Simulation summary

| Formula | Space group | Case | Method | Remark | Result | lab value |
|---|---|---|---|---|---|---|
| RuPt3 | P4/nmm | - | r2SCAN | - | rms Fermi velocity 4.42 10⁵ m/s; ω_p (E ∥ a) 7.64 eV; plasma frequency along the b axis 7.64 eV; ħω_p,c 4.82 eV | - |
| LuMnSi | Pnma | - | time-dependent r2SCAN | - | main EELS peak energy (TDDFT) 17.4 eV | - |
| Li3ErI6 | C2 | - | r2SCAN+rVV10 | - | shear modulus μ 11 GPa; E-modulus 26 GPa | - |
| (311)-oriented Sr6ZrO8 surface | Fm-3m | - | r2SCAN | may be polar | surface energy σ 1.19 J/m² | - |
| CuCdGaS3 | Cm | - | derived from AMSET without the carriers' screening of phonons (r2SCAN's bands fitted to HSE06's, with spin-orbit coupling), and from the phonons' Boltzmann equation (r2SCAN) | - | n-type zT_max at 900 K with κ_lat extrapolated from 300 K 0.271 | - |
| tin | Fm-3m | - | PBEsol | - | ρ_calc 7.44 g/cm3; formation energy with respect to competing phases 26 meV per atom; DOS at the Fermi level 0.53 per eV per atom | Sn (β (white), I41/amd): density 7290 kg/m³ (293 K) |
| Y5Si3H | P63/mcm | (10-11) surface | r2SCAN | - | workfunction 3.07 eV | - |
| (100)-oriented BaZn2Sn2 surface | P4/nmm | - | r2SCAN | - | surface energy σ 0.65 J/m² | - |
| gamma-tantalum oxynitride | - | - | r2SCAN+rVV10 | - | bulk elastic modulus 244 GPa | - |
| (312)-oriented ditantalum silicide surface | I4/mcm | - | r2SCAN | - | surface energy σ 2.80 J/m² | - |
| Er5Pt2Tl4 | Pbam | (110) surface | r2SCAN | - | surface energy σ 1.14 J/m² | - |
| SrSn3Te4 | P4/mmm | - | r2SCAN+rVV10 | - | shear modulus μ 20 GPa; E-modulus 51 GPa | - |
| TaMoN | P4/nmm | - | r2SCAN | - | bulk elastic modulus 323 GPa | - |
| Na2CrF4 | P2_1/c | - | r2SCAN+U | the magnetic order is undecided | largest atomic magnetic moment 3.09 μ_B; saturation magnetization 0.53 T; energy advantage of parallel spin alignment over the best alternative arrangement 1 meV per magnetic atom | - |
| perovskite bismuth indate | Pna2_1 | - | Boltzmann equation in the hybrid HSE06 | - | off-diagonal share of the lattice thermal conductivity at 300 K in an HSE06 BTE calculation 27.36 %; κ_L,max/κ_L,min at 300 K (HSE06, BTE) 1.42; phonon thermal conductivity κ_ph in the direction where it is lowest, from the Boltzmann equation with HSE06 at 300 K 1.57 W/mK; average phonon linewidth-to-frequency ratio at 300 K from the Boltzmann transport equation with HSE06 5.49 %; average lattice thermal conductivity at 300 K (HSE06) 1.94 W/mK | - |
| Sr3Hf2O7 | Ccce | - | HSE06 | - | theoretical minimum direct energy gap 5.73 eV | - |
| Sr4N2Cl5 | Immm | - | vdW-DF3-opt2 | - | ρ_calc 3.47 g/cm3; formation energy with respect to competing phases 35 meV per atom | - |
| Cu2BeSiTe4 | I-42m | - | r2SCAN+rVV10 | - | phonon thermal conductivity κ_ph in the direction where it is highest, from the Boltzmann equation with r2SCAN at 300 K 15.83 W/mK | - |
| (110)-oriented MoCr3 surface | Cmcm | no spin | LDA | - | workfunction 4.28 eV | - |
| Li2TcF6 | P42/mnm | - | r2SCAN | the magnetic order is undecided | magnetic moment per atom 0.00 Bohr magnetons per atom | - |
| BaRu4Sb12 | Im-3 | (110) surface | r2SCAN | - | surface energy σ 0.98 J/m² | - |
| GeSi3O8 | P3_221 | start: HSE06 | G0W0@HSE06 (with r2SCAN's spin-orbit coupling added) | - | minimum direct G0W0 band gap with spin-orbit coupling (HSE06 starting point) 9.36 eV; difference between the lowest direct and fundamental band gaps (E_dir − E_g) from G₀W₀ on top of HSE06, including SOC 0.05 eV | - |
| Cu2MgGeTe4 | I-42m | temperature: 300, mass of: Mg, mass: 112.4 | Boltzmann equation in r2SCAN+rVV10, with Mg's mass set to 112.4 | - | share of κ_lat due to interband phonon tunnelling at 300 K (r2SCAN, Boltzmann equation, mass substitution on one element) 1.98 %; four-phonon contribution to the total scattering rate of heat-carrying phonons at 300 K with one element's mass modified (BTE, r2SCAN) 16.9 %; phonon MFP at 50% κ_L accumulation at 300 K from the r2SCAN BTE with the atomic mass of one element modified 87.4 nm; κ_ph,a (300 K, r2SCAN BTE, modified mass for one atomic species) 5.39 W/mK; r2SCAN lattice thermal conductivity κ_lat in the b direction at 300 K from the Boltzmann transport equation with one element's mass altered 5.39 W/mK; phonon thermal conductivity in the c direction at 300 K from the BTE with r2SCAN force constants and one element assigned a different mass 4.31 W/mK | - |
| rhombohedral dysprosium oxyfluoride | - | - | r2SCAN | - | ρ_calc 8.40 g/cm3; formation energy with respect to competing phases -34 meV per atom | DyOF (phase not stated): density 8.18 g/cm³ |